When the reaction Mo((CH3)3CN)2(N(CH3)2)2* → Mo(CH3C(CH2)(CH3)N)((CH3)3CN)(N(CH3)2)2* + H* on Mo(321) precovered with 5.4 CO per nm² (1.67 nm² cell) is calculated with rev-vdW-DF2, the C-H distance in the transition state (breaking bond) is 1.56 Å, the magnitude of the transition state's imaginary frequency (rigid slab) is 1044 cm-1, the net Bader charge on the adsorbate in the transition state is -1.34 e and the zero-point correction to the forward barrier is -0.14 eV.
We ran rev-vdW-DF2 on the loss of one H atom from adsorbed (CH3)2NNH2 to the Rh(111) surface, leaving CH3N(CH2)NH2* and H*, at a chlorine precoverage of 6.0 atoms per nm² (surface cell area 1.01 nm²) and found that its C-H distance in the transition state (breaking bond) is 1.48 Å, its magnitude of the transition state's imaginary frequency (rigid slab) is 807 cm-1, its net Bader charge on the adsorbate in the transition state is 0.35 e and its zero-point correction to the forward barrier is -0.15 eV.
We ran rev-vdW-DF2 on the bond-breaking step that turns adsorbed CH3C(CH3)NH into adsorbed CH3C(CH2)NH plus hydrogen adatom on Hf/N-terminated HfN(100) (remark: the barrier may be far too high, as the path may not begin at the reactant's lowest pose) and found that its C-H distance in the transition state (breaking bond) is 1.59 Å, its magnitude of the transition state's imaginary frequency (rigid slab) is 974 cm-1, its net Bader charge on the adsorbate in the transition state is -0.84 e and its zero-point correction to the forward barrier is -0.12 eV.
When the reaction CH2N(CH2)CH2CH2N* → CH2N(CH)CH2CH2N* + H* on Co/Si-terminated CoSi2(110) is calculated with rev-vdW-DF2, the C-H distance in the transition state (breaking bond) is 1.70 Å, the magnitude of the transition state's imaginary frequency (rigid slab) is 682 cm-1, the net Bader charge on the adsorbate in the transition state is -2.70 e and the zero-point correction to the forward barrier is -0.20 eV.
When cyclo[CH2CH2CHCHCH2CHCHCH]* → cyclo[CCHCH2CH2CHCHCH2CH]* + H* on Pt(111) is calculated with rev-vdW-DF2, the C-H distance in the transition state (breaking bond) is 1.58 Å, the magnitude of the transition state's imaginary frequency (rigid slab) is 809 cm-1, the net Bader charge on the adsorbate in the transition state is 0.20 e and the zero-point correction to the forward barrier is -0.15 eV.
We ran rev-vdW-DF2 on the reaction Ir(EtCp)(chd)* → Ir(cyclo[CH2CHCHCHCHCH])(EtCp)* + H* on Ir(111) precovered with 1.2 (EtCp) per nm² (1.61 nm² cell, chd: 1,3-cyclohexadiene) and found that its C-H distance in the transition state (breaking bond) is 1.71 Å, its magnitude of the transition state's imaginary frequency (rigid slab) is 437 cm-1, its net Bader charge on the adsorbate in the transition state is 0.42 e and its zero-point correction to the forward barrier is -0.06 eV.
We ran rev-vdW-DF2 on the bond-breaking step that turns adsorbed CH2C(CH)O into adsorbed CHC(CH)O plus hydrogen adatom on Al/Ru-terminated RuAl(110) and found that its C-H distance in the transition state (breaking bond) is 1.63 Å, its magnitude of the transition state's imaginary frequency (rigid slab) is 846 cm-1, its net Bader charge on the adsorbate in the transition state is -1.77 e and its zero-point correction to the forward barrier is -0.18 eV.
When the cleavage of CH3CH2CH3* into CH3CHCH3* and H* on Al/Cu-terminated η2-CuAl(001) (setting with b shortest and a longest) is calculated with rev-vdW-DF2, the C-H distance in the transition state (breaking bond) is 1.62 Å, the magnitude of the transition state's imaginary frequency (rigid slab) is 1082 cm-1, the net Bader charge on the adsorbate in the transition state is -0.61 e and the zero-point correction to the forward barrier is -0.18 eV.
When the surface reaction C5H5* → cyclo[CCHCHCHCH]* + H* on NiAl(100) (Al termination) is calculated with rev-vdW-DF2 (remark: a much lower path may exist), the C-H distance in the transition state (breaking bond) is 1.52 Å, the magnitude of the transition state's imaginary frequency (rigid slab) is 321 cm-1, the net Bader charge on the adsorbate in the transition state is -2.22 e and the zero-point correction to the forward barrier is -0.16 eV.
When the reaction Ru(acac)3* → Ru(CH3C(O)CHC(CH2)O)(acac)2* + H* on Ru(10-15) precovered with 5.9 CO per nm² (1.69 nm² cell, acac: acetylacetonate) is calculated with rev-vdW-DF2, the C-H distance in the transition state (breaking bond) is 1.35 Å, the magnitude of the transition state's imaginary frequency (rigid slab) is 383 cm-1 and the net Bader charge on the adsorbate in the transition state is -0.84 e.
We ran rev-vdW-DF2 on cleavage of hydrogen from surface-bound CHCC, with CCC and H both staying adsorbed, on Mo5Si3(110) terminated by silicon and found that its C-H distance in the transition state (breaking bond) is 1.58 Å, its magnitude of the transition state's imaginary frequency (rigid slab) is 969 cm-1, its net Bader charge on the adsorbate in the transition state is -2.11 e and its zero-point correction to the forward barrier is -0.13 eV.
We ran rev-vdW-DF2 on the reaction Ni(CH2CHCH2)(Cp)* → Ni(cyclo[CCHCHCHCH])(CH2CHCH2)* + H* on Ni-terminated δ-Ni2Si(100) (axes b < a < c) precovered with 13.4 Si per nm² (surface cell area 1.05 nm²) (remark: the surface itself rearranges; DFT didn't follow the whole path) and found that its C-H distance in the transition state (breaking bond) is 1.47 Å, its magnitude of the transition state's imaginary frequency (rigid slab) is 901 cm-1, its net Bader charge on the adsorbate in the transition state is -1.43 e and its zero-point correction to the forward barrier is -0.20 eV.
When the reaction Sc(MeCp)* → Sc(cyclo[C(CH2)CHCHCHCH])* + H* on Sc/Si-terminated ScSi(010) (axes c < a < b) is calculated with rev-vdW-DF2 (remark: the barrier may be too low, as DFT didn't follow the whole path), the C-H distance in the transition state (breaking bond) is 1.57 Å, the magnitude of the transition state's imaginary frequency (rigid slab) is 987 cm-1, the net Bader charge on the adsorbate in the transition state is -0.29 e and the zero-point correction to the forward barrier is -0.17 eV.
When CH3CH2CH2CH* → CH3CH2CH2C* + H* on the Si/Ti-terminated C54-TiSi2(131) surface (lattice parameters a < b < c) is calculated with rev-vdW-DF2, the C-H distance in the transition state (breaking bond) is 1.64 Å, the magnitude of the transition state's imaginary frequency (rigid slab) is 1065 cm-1, the net Bader charge on the adsorbate in the transition state is -1.45 e and the zero-point correction to the forward barrier is -0.14 eV.
We ran rev-vdW-DF2 on the reaction NiCp(NO)* → Ni(cyclo[CCHCHCHCH])(NO)* + H* on Ni/Si-terminated NiSi(111) precovered with 2.6 N(CH3)2 per nm² (1.16 nm² cell) (remark: the layer rearranges into a higher form than its reference, and a lower one may exist; a lower path may have been missed) and found that its C-H distance in the transition state (breaking bond) is 1.64 Å, its magnitude of the transition state's imaginary frequency (rigid slab) is 891 cm-1, its net Bader charge on the adsorbate in the transition state is -2.84 e and its zero-point correction to the forward barrier is -0.24 eV.
We ran rev-vdW-DF2 on the reaction HCO* → CO* + H* on Si-terminated HfSi(210) (axes b < c < a) and found that its C-H distance in the transition state (breaking bond) is 1.50 Å, its magnitude of the transition state's imaginary frequency (rigid slab) is 838 cm-1, its net Bader charge on the adsorbate in the transition state is -1.09 e and its zero-point correction to the forward barrier is -0.13 eV.